Computed values

According to HSE06 on r2SCAN geometries, an In atom (neighbours O at 2.10, 2.11, 2.16, 2.19 and 2.25 Å; nearest metal Zn at 3.18 Å; 3.46 Å from the defect) at an O vacancy (charge +1; the missing O was bonded to 3 Ga; nearest metals Ga at 1.9 Å, Ga at 1.9 Å, Ga at 2.2 Å, Ga at 2.9 Å and Zn at 3.4 Å) in melt-quenched amorphous InGaZnO₄ (quench rate 3 K/ps) (remark: not checked against measurements; a learned potential made the glass; this method's Ga and In couplings were 30 to 70% too small in two measured radicals; the isotropic part lacks core polarization; this form is never the stable one in HSE06) has an isotropic hyperfine parameter a for In-115 of -25.2 MHz, a smallest-magnitude principal value of the ¹¹⁵In hyperfine tensor of -24.7 MHz, a ¹¹⁵In A-tensor principal value (middle by absolute value) of -25.0 MHz and a largest-magnitude principal value of the ¹¹⁵In hyperfine tensor of -25.9 MHz. At the r2SCAN meta-GGA level, an In atom (neighbours O at 2.08, 2.13, 2.13, 2.20 and 2.21 Å; nearest metal Zn at 3.03 Å; 3.76 Å from the defect) at interstitial H (charge 0; as H on metal; nearest metals Zn at 1.7 Å, Zn at 1.7 Å, Zn at 3.3 Å, Ga at 3.4 Å and In at 3.5 Å) in a-In–Ga–Zn–O with cation ratio In:Ga:Zn = 1:1:4 (remark: a learned potential made the glass; the structure isn't a minimum in HSE06; this method's Ga and In couplings were 30 to 70% too small in two measured radicals; the isotropic part lacks core polarization; this form is never the stable one in HSE06) shows an isotropic hyperfine parameter a for In-115 of -52.9 MHz, a smallest-magnitude principal value of the ¹¹⁵In hyperfine tensor of -52.3 MHz, a ¹¹⁵In A-tensor principal value (middle by absolute value) of -52.7 MHz and a largest-magnitude principal value of the ¹¹⁵In hyperfine tensor of -53.8 MHz. According to r2SCAN meta-GGA, an In atom (neighbours O at 2.12, 2.12, 2.16, 2.17 and 2.19 Å; nearest metal Zn at 2.99 Å; 4.8 Å from the defect) at an O vacancy (charge +1; the missing O was bonded to 3 In and 1 Zn; nearest metals Zn at 1.8 Å, In at 2.1 Å, In at 2.1 Å, In at 2.9 Å and In at 3.1 Å) in amorphous InZnO_x (In/Zn = 1/1) (remark: not checked against measurements; a learned potential made the glass; it may ionize in a larger cell; this method's Ga and In couplings were 30 to 70% too small in two measured radicals; the isotropic part lacks core polarization; this form is never the stable one in HSE06) has an isotropic hyperfine parameter a for In-115 of 76.9 MHz, a smallest-magnitude principal value of the ¹¹⁵In hyperfine tensor of 75.7 MHz, a ¹¹⁵In A-tensor principal value (middle by absolute value) of 76.0 MHz and a largest-magnitude principal value of the ¹¹⁵In hyperfine tensor of 79.0 MHz. According to r2SCAN meta-GGA, an In atom (neighbours O at 2.05, 2.12, 2.18, 2.21, 2.30 and 2.55 Å; nearest metal Ga at 3.15 Å; 5.31 Å from the defect) at an O vacancy holding one H (charge 0; as H on metal; the missing O was bonded to 1 In and 3 Ga; nearest metals Ga at 2.1 Å, In at 2.1 Å, Ga at 2.3 Å, Ga at 2.4 Å and Ga at 3.3 Å) in amorphous InGaO_x (In/Ga = 1/2) (remark: not checked against measurements; a learned potential made the glass; this method's Ga and In couplings were 30 to 70% too small in two measured radicals; the isotropic part lacks core polarization; this form is never the stable one in HSE06) has an isotropic hyperfine parameter a for In-115 of 29.6 MHz, a smallest-magnitude principal value of the ¹¹⁵In hyperfine tensor of 28.3 MHz, a ¹¹⁵In A-tensor principal value (middle by absolute value) of 28.5 MHz and a largest-magnitude principal value of the ¹¹⁵In hyperfine tensor of 31.9 MHz.